DFT-PBEsol predicts that cubic Mn$_{2}$CoAl [#216] ([110]–[001] shear strain: +1.5%) (remark: doubtful) has a largest spin moment on one atom of 2.393 μB, an energy relative to the unstrained cell of 1.258 meV/atom and a shear stress of 2.390 GPa.
MACE-MPA-0 (machine-learned potential) predicts that tetragonal YSi$_{2}$TaS$_{8}$ [#119] has a lowest optical phonon at the zone centre (negative if imaginary) of -40.67 cm⁻¹.
DFT-PBEsol predicts that tetragonal BeAl$_{2}$SiP$_{4}$ [#121] has a formation energy of -0.45 eV per atom.
DFT (LDA) predicts that orthorhombic Sr$_{2}$CaSb$_{2}$ [#36] (remark: doubtful: it includes the strain energy of another functional's geometry) has a formation energy of -1.05 eV per atom.